Computed values

At the r2SCAN+rVV10 level, a single Mg adatom at a close-packed step of Au(100) (remark: this method missed its lab check on metal adatoms) shows a ΔE_ads at the bottom of the step, from the free atom (negative for exothermic adsorption) of -3.110 eV.

According to RPBE, a single indium adatom at an A-type step, with its square microfacet, on Ag(111) (remark: the same calculation in r2SCAN+rVV10 missed its lab check on metal adatoms) has a ΔE_ads at the bottom of the step, from the free atom (negative for exothermic adsorption) of -2.175 eV.

At the r2SCAN+rVV10 level, Ru adatom at a close-packed Pt(100) step (remark: this method missed its lab check on metal adatoms; the program warned about an electronic state) shows a ΔE_ads at the bottom of the step, from the free atom (negative for exothermic adsorption) of -5.906 eV.

At the r2SCAN+rVV10 level, a single gold adatom at an A-type step, with its square microfacet, on Pd(111) (remark: this method missed its lab check on metal adatoms; the slab's magnetism may be an artefact) shows a ΔE_ads at the bottom of the step, from the free atom (negative for exothermic adsorption) of -3.993 eV.

According to r2SCAN+rVV10, a single Ni adatom at a close-packed step of Cu(100) (remark: this method missed its lab check on metal adatoms) has a ΔE_ads at the bottom of the step, from the free atom (negative for exothermic adsorption) of -3.916 eV.

According to RPBE, a single Bi adatom at a close-packed step of Rh(100) (remark: the same calculation in r2SCAN+rVV10 missed its lab check on metal adatoms) has a ΔE_ads at the bottom of the step, from the free atom (negative for exothermic adsorption) of -4.370 eV.

According to r2SCAN+rVV10, a single In adatom at a B step (with a triangular microfacet) of Hf(0001) (remark: this method missed its lab check on metal adatoms; the slab's magnetism may be an artefact) has a ΔE_ads at the bottom of the step, from the free atom (negative for exothermic adsorption) of -3.910 eV.

According to r2SCAN+rVV10, Sb adatom at a close-packed V(110) step (remark: not checked against measurements) has a ΔE_ads at the bottom of the step, from the free atom (negative for exothermic adsorption) of -5.174 eV.